{"formula": "non-crystalline In–Ga–Zn oxide with [In]:[Ga]:[Zn] = 3:2:1", "case": "O atom (bonded to 1 In, 1 Ga and 1 Zn; 2.90 Å from the defect) at an O vacancy holding one H (charge +1; as H on metal; the missing O was bonded to 2 In and 2 Ga; nearest metals Ga at 2.1 Å, In at 2.2 Å, In at 2.2 Å, Ga at 2.4 Å and In at 3.5 Å)", "xc": "LAK on r2SCAN geometries", "remark": "such values missed their lab check; a learned potential made the glass", "nuclear quadrupole coupling constant C_Q of ¹⁷O [MHz]": 4.30}
{"formula": "N ingress at the Si-terminated (111) face of NiSi2", "case": "2.0 N atoms/nm², from its most stable site up to 2.58 Å deep to that 2.58 to 5.16 Å deep", "xc": "RPBE + harmonic transition-state theory on rescaled rev-vdW-DF2 geometries and vibrations", "remark": "not checked against measurements; a whole plane shifted sideways, so it may depend on the slab's size", "log10 k (k in s⁻¹) at 200 °C": 6.3, "log10 k (k in s⁻¹) at 300 °C": 7.5, "log10 k (k in s⁻¹) at 400 °C": 8.3}
{"formula": "gaseous ReH", "case": "name: rhenium monohydride", "xc": "PBE0-D3(BJ)//ωB97X-D3(BJ)", "remark": "not checked against measurements; includes a large, rough spin-orbit shift", "first VDE of the corresponding monoanion [eV]": 0.68}
{"formula": "NCO⁺ + H + 2e⁻ channel in electron ionization of gaseous HNCO", "case": "parent molecule: isocyanic acid", "xc": "r2SCAN-D4//ωB97X-D3(BJ)", "thermochemical threshold E_th(0 K) [eV]": 16.34}